Simulation summary

According to PBEsol+DMFT, Zr2Ti2CoIrSi4 (space group C222) has a maximum long-time d-shell magnetic moment in the paramagnetic phase of 0.392 Bohr magnetons, a highest instantaneous on-site magnetic moment of the d electrons of 1.628 Bohr magnetons and a m*/m_band of 1.287. At the r²SCAN+D4 level, Mg2SeI2 (space group P-3m1) shows an electron effective mass m* of 0.39 m0.